First-principles data

r²SCAN predicts that LaSc₅Ru₆ intermetallic (Immm) has a Ru 4d PDOS per atom integrated over occupied states of 7.5 and an EF-referenced center of mass of the occupied Ru 4d partial DOS of -1.76 eV.
r²SCAN predicts that Ir₂HfGa intermetallic (I4/mmm) has an Ir 5d PDOS per atom integrated over occupied states of 8.0, an EF-referenced center of mass of the occupied Ir 5d partial DOS of -3.14 eV, a Hf 5d PDOS per atom integrated over occupied states of 3.0, an EF-referenced center of mass of the occupied Hf 5d partial DOS of -3.63 eV, a Ga 4s PDOS per atom integrated over occupied states of 1.1 and an EF-referenced center of mass of the occupied Ga 4s partial DOS of -7.73 eV.
r2SCAN+rVV10 predicts that C30H18N4O6 (P1) has a N 2p PDOS per atom integrated over occupied states of 2.7 and a mean energy of the filled nitrogen 2p states measured from the valence band edge of -5.55 eV.
r²SCAN gives Sc₂ZrRu₃ intermetallic (P-3m1) a Sc 3d PDOS per atom integrated over occupied states of 1.8, an EF-referenced center of mass of the occupied Sc 3d partial DOS of -1.86 eV, a Zr 4d PDOS per atom integrated over occupied states of 2.9, an EF-referenced center of mass of the occupied Zr 4d partial DOS of -2.33 eV, a Ru 4d PDOS per atom integrated over occupied states of 7.5 and an EF-referenced center of mass of the occupied Ru 4d partial DOS of -1.86 eV.